Formula & Space group & Functional & Crystallographic density D$_x$ [g/cc] & E$_{hull}$ (compound itself excluded from the hull) [meV per atom] \\
\hline
InCd$_4$Ag$_7$Ge$_4$S$_{16}$ & P1 & r2SCANh & 4.73 & 52 \\